Task: estimate the r²SCAN+rVV10 result for the reaction In (adatom) + Ga (top layer) → In (top layer) + Ga (adatom) (incorporation of an adatom) on unpassivated clean GaN(11-20) surface (1.14 nm² surface cell) (remark: includes a rearrangement of the surface).
Answer: Bader charge of the In atom (as an adatom) 0.45 e and Bader charge of the In atom (in the top layer) 1.25 e

Q: What does r²SCAN give for In_C in diamond (C)?
A: The Bader charge of the In atom (defect charge +1) is 1.39 e, the Bader charge of the In atom (defect charge 0) is 1.34 e and the Bader charge of the In atom (defect charge -1) is 1.30 e.

Task: estimate the r²SCAN+rVV10 result for a top In atom (originally bonded to 5 O) carrying 3 Cl and 1 PMe3 (the surface has 3 H on its O atoms) on clean bixbyite In2O3(111) (1.78 nm² surface cell) (remark: a state may be metastable).
Answer: Bader charge of the In atom 1.59 e, total Bader charge of the ligands -1.55 e, outward displacement of the In atom 2.61 Å, length of the In atom's shortest bond to the surface 2.13 Å and number of the In atom's remaining bonds to the surface 1

Task: estimate the r²SCAN+rVV10 result for a top In atom (originally bonded to 6 F) carrying 2 C2H5 (the surface has 2 F fewer) on (01-12) InF3 surface (1.17 nm² surface cell) (remark: a state may be metastable).
Answer: Bader charge of the In atom 1.47 e, total Bader charge of the ligands -0.55 e, outward displacement of the In atom 1.57 Å, length of the In atom's shortest bond to the surface 2.33 Å and number of the In atom's remaining bonds to the surface 3